Simulation summary

rhombohedral double perovskite Ba₂BiSbO₆ / LDA / computed bandgap energy: 1.89 eV